Calculated properties

A Hf atom (bonded to 5 O at 1.91 to 2.38 Å; 1.3 Å into the amorphous HfO2 from the interface) in a stack of amorphous HfO2 on amorphous SiO2 (model 2) was studied in HSE (remark: one small model of the interface), where its intrinsic-atomic-orbital (IAO) charge of Hf (ground state) equals 1.62 e.
A Hf atom (bonded to 6 O at 1.97 to 2.68 Å; 3.1 Å into the amorphous HfSiO4 from the interface) in a stack of Si(001) with an overlayer of HfSiO4 was studied in HSE (remark: one small model of the interface), where its intrinsic-atomic-orbital (IAO) charge of Hf (ground state) equals 1.64 e.
A Hf atom (bonded to 7 O at 2.05 to 2.38 Å and 1 H at 2.43 Å; 2.3 Å into the amorphous HfO2 from the interface) in a stack of Ga-terminated GaAs(001) capped with HfO2 was studied in HSE (remark: one small model of the interface), where its intrinsic-atomic-orbital (IAO) charge of Hf (ground state) equals 1.52 e.
A Hf atom (bonded to 6 O at 2.01 to 2.40 Å; 5.9 Å into the amorphous Hf0.5Zr0.5O2 from the interface) in a stack of amorphous Hf0.5Zr0.5O2/amorphous SiO2 heterostructure was studied in HSE (remark: one small model of the interface), where its intrinsic-atomic-orbital (IAO) charge of Hf (ground state) equals 1.56 e.